Within PBE+D3, InAlN2 (P3m1) (-0.5% biaxial strain in the (0001) plane) is found to have a calculated minimum vertical band gap of 0.897 eV. Measurements on Al0.5In0.5N (alloy, wurtzite, P63mc) find an optical gap of 2.56 eV (film, sputtered on sapphire, degenerate n-type 10^20-10^21 cm-3, Burstein-Moss shifted).
Within GFN1-xTB (tight binding), CuPt-ordered Ga2PAs (R3m) (+2.25% biaxial strain in the (0001) plane) (remark: without LO-TO splitting) is found to have a highest phonon wavenumber at q = 0 (without LO–TO splitting) of 301 1/cm.